Simulation summary

* F-exchanged Ge(100)-(2×1):H (one H per dimer atom) with 0.8 H per nm² converted to F, 1.28 nm² slab cell: r2SCAN+rVV10 (remark: from a provisional projection) ⟨ICOHP⟩ of intact Ge–Ge back bonds, before modification, surface Ge sites taking up 1 added F -5.07 eV, final-state average ICOHP of the unbroken back bonds to Ge of surface Ge atoms having 1 added F neighbors -5.13 eV